high-pressure clinoenstatite (MgO3Si), (110) face; r2SCAN; ΔE_ads of undissociated H2 at the r²SCAN level -0.17 eV
ScAlCO (R-3m), (01-12) surface; r2SCAN; ΔE_ads of undissociated H2 at the r²SCAN level -0.14 eV